Computed values

Crystal & Case & Method & Remark & Result \\
\hline
a-In–Ga–Zn–O with cation ratio In:Ga:Zn = 4:2:3 & O atom (bonded to 2 In and 2 Ga; 2.77 Å from the defect) at an O vacancy holding one H (charge +1; as H on metal; the missing O was bonded to 3 In and 1 Zn; nearest metals In at 2.1 Å, In at 2.3 Å, Zn at 2.3 Å, In at 2.4 Å and Zn at 3.2 Å) & r²SCAN & such values missed their lab check; a learned potential made the glass & quadrupole coupling C_Q of ¹⁷O 1.97 MHz; field-gradient asymmetry η 0.56 \\
non-crystalline Ga-Zn oxide of metal composition Ga:Zn = 2:1 & O atom (bonded to 2 Ga and 1 Zn; 2.91 Å from the defect) (the lower in coupling of 2 such) at an O vacancy (charge 0; the missing O was bonded to 3 Ga; nearest metals Ga at 1.6 Å, Ga at 1.7 Å, Ga at 2.4 Å, Ga at 2.8 Å and Zn at 3.1 Å) & HSE06 on r²SCAN geometries & such values missed their lab check; a learned potential made the glass; includes a lasting rearrangement of the glass & quadrupole coupling C_Q of ¹⁷O 5.04 MHz \\
low-density a-InGaZnO$_4$ (ρ = 5.53 g/cm³) & O atom (bonded to 2 In and 2 Ga; 3.86 Å from the defect) at an O vacancy (charge 0; the missing O was bonded to 2 In, 1 Ga and 1 Zn; nearest metals Ga at 1.4 Å, Zn at 1.6 Å, In at 2.5 Å, In at 2.9 Å and Ga at 3.1 Å) & HSE06 on r²SCAN geometries & such values missed their lab check; a learned potential made the glass & quadrupole coupling C_Q of ¹⁷O -2.73 MHz \\
non-crystalline In-Zn oxide of metal composition In:Zn = 1:5 & O atom (bonded to 4 Zn at 1.91 to 1.99 Å), melt-quench model no. 1, without defects & r²SCAN & such values missed their lab check; a learned potential made the glass; the sign means little, as η is near 1 & quadrupole coupling C_Q of ¹⁷O 1.37 MHz; field-gradient asymmetry η 1 \\
non-crystalline Ga-Zn oxide of metal composition Ga:Zn = 1:2 & O atom (bonded to 1 Ga and 2 Zn at 1.84 to 1.92 Å), melt-quench model no. 1, without defects & HSE06 on r²SCAN geometries & such values missed their lab check; a learned potential made the glass & quadrupole coupling C_Q of ¹⁷O 3.79 MHz \\
amorphous In-Ga-Zn oxide (In:Ga:Zn = 3:1:1) & O atom (bonded to 2 In and 1 Ga; 2.77 Å from the defect) at interstitial H (charge -1; as H on metal; nearest metals Zn at 1.7 Å, In at 1.9 Å, In at 3.0 Å, In at 3.3 Å and Ga at 3.4 Å) & HSE06 on r²SCAN geometries & such values missed their lab check; a learned potential made the glass; usually not the lowest form at this charge & quadrupole coupling C_Q of ¹⁷O 5.10 MHz \\
amorphous In-Ga-Zn oxide (In:Ga:Zn = 1:1:2) & O atom (bonded to 2 Ga and 1 Zn at 1.85 to 1.90 Å), defect-free, quenched sample 1 & r²SCAN & such values missed their lab check; a learned potential made the glass & quadrupole coupling C_Q of ¹⁷O 5.16 MHz; field-gradient asymmetry η 0.22 \\
non-crystalline In-Ga oxide of metal composition In:Ga = 2:1 & O atom (bonded to 4 In; 2.94 Å from the defect) at an O vacancy holding two H (charge +2; as one H on metal and a hydroxyl; the missing O was bonded to 4 In; nearest metals In at 2.1 Å, In at 2.2 Å, In at 2.3 Å, In at 2.6 Å and In at 3.6 Å) & LAK on r²SCAN geometries & such values missed their lab check; a learned potential made the glass; the sign means little, as η is near 1 & quadrupole coupling C_Q of ¹⁷O -1.72 MHz \\
amorphous In-Ga oxide (In:Ga = 3:1) & O atom (bonded to 3 In and 1 Ga; 2.60 Å from the defect) at interstitial H (charge +1; as a hydroxyl; nearest metals Ga at 2.4 Å, In at 2.5 Å, Ga at 2.5 Å, In at 2.6 Å and In at 3.3 Å) & HSE06 on r²SCAN geometries & such values missed their lab check; a learned potential made the glass & quadrupole coupling C_Q of ¹⁷O 2.30 MHz \\
non-crystalline In-Zn oxide of metal composition In:Zn = 1:3 & O atom (bonded to 2 In and 2 Zn; to 3 In and 2 Zn without the defect; 3.99 Å from the defect) at an O vacancy (charge +2; the missing O was bonded to 1 In and 3 Zn; nearest metals Zn at 2.1 Å, In at 2.2 Å, Zn at 2.3 Å, Zn at 2.4 Å and In at 3.4 Å) & LAK on r²SCAN geometries & such values missed their lab check; a learned potential made the glass; includes a lasting rearrangement of the glass & quadrupole coupling C_Q of ¹⁷O -2.12 MHz \\
non-crystalline In-Ga oxide of metal composition In:Ga = 1:1 & O atom (bonded to 2 In and 2 Ga at 1.94 to 2.28 Å), melt-quench model no. 3, without defects & LAK on r²SCAN geometries & such values missed their lab check; a learned potential made the glass; the sign means little, as η is near 1 & quadrupole coupling C_Q of ¹⁷O -1.05 MHz \\
non-crystalline In-Zn oxide of metal composition In:Zn = 1:2 & O atom (bonded to 4 Zn; 3.39 Å from the defect) at an O vacancy holding two H (charge +2; as one H on metal and a hydroxyl; the missing O was bonded to 2 In and 2 Zn; nearest metals Zn at 2.0 Å, In at 2.1 Å, In at 2.6 Å, Zn at 3.0 Å and Zn at 3.0 Å) & r²SCAN & such values missed their lab check; a learned potential made the glass & quadrupole coupling C_Q of ¹⁷O 2.88 MHz; field-gradient asymmetry η 0.79 \\